First-principles data

With HSE, we obtain for O vacancy with added N near the amorphous HfO₂/amorphous SiO₂ interface (depth in a-HfO₂ = 1.2 Å, relative to interface 1) (remark: one site in one model) a total spin magnetization in charge state 0 of 1 μ_B, a minimum bond length at the N atom (N–Hf bond), charge state 0 of 2.138 Å, an IAO charge of the N atom, charge state 0 of -0.69 e and a maximum Hirshfeld spin moment on a single atom (N), charge state 0 of 0.75 μ_B.

Calculations on a Ga dangling bond (backed by three As) with Si in place of the Ga near the interface of Al2O3 on In0.5Ga0.5As(110) (1.1 Å into the In₀.₅Ga₀.₅As from interface 1, its upper (110) face against Al₂O₃) with HSE (remark: one site in one model) yield a total spin magnetization in charge state +1 of 1 μ_B, a minimum bond length at the Si atom (Si–As bond), charge state +1 of 2.344 Å, an IAO charge of the Si atom, charge state +1 of 0.18 e and a maximum Hirshfeld spin moment on a single atom (Si), charge state +1 of 0.47 μ_B.

Calculations on O vacancy with added S near the amorphous Al₂O₃/amorphous InGaZnO₄ interface (depth in a-Al₂O₃ = 5.1 Å, relative to interface 1) with HSE (remark: one site in one model; the passivant doesn't stay bonded at the defect; the defect moves or rebonds away from this site) yield a total spin magnetization in charge state +6 of 0.00 μ_B, a minimum bond length at the S atom (S–O bond), charge state +6 of 1.529 Å and an IAO charge of the S atom, charge state +6 of 1.75 e.

With HSE, we obtain for interstitial O near the interface of SiO₂ with the polar 4H-SiC faces, (0001) and (000-1) (4.6 Å into 4H-SiC from interface 1, Si face (0001) of 4H-SiC against SiO₂, bonded to 1 C + 1 Si at charge 0 and to 3 Si at charge -2) (remark: one site in one model; a charge may be bound only by the small cell) a total spin magnetization in charge state -1 of 1 μ_B, a minimum bond length at the O atom (O–C bond), charge state -1 of 1.400 Å, an IAO charge of the O atom, charge state -1 of -0.69 e and a maximum Hirshfeld spin moment on a single atom (Si), charge state -1 of 0.15 μ_B.